Computed values

compound, space group, case, functional, remark, result
Co6BSn2, #225, "(111) facet, 4.3 Å thick film", DFT-r2SCAN, -, work function 4.52 eV
CsYbI3, #62, -, DFT-HSE06, 4f levels left out, calculated Eg (direct) 4.926 eV
TiMnRuSi, #216, "Zn(Si) center, substituted fraction x = 1/8", DFT-r2SCAN, -, "near-Fermi-level density of states (DOS, window half-width ≈ 0.4 eV) 0.570 states/eV per atom; spin polarization near the Fermi level -43.35 %; M_tot per cell 9.629 Bohr magnetons; max. atomic spin moment ms 2.730 Bohr magnetons"
ScSeCl, #59, -, PET-MAD-S 1.6+D3(BJ) (machine-learned potential), -, volume per atom 24.7 A^3/atom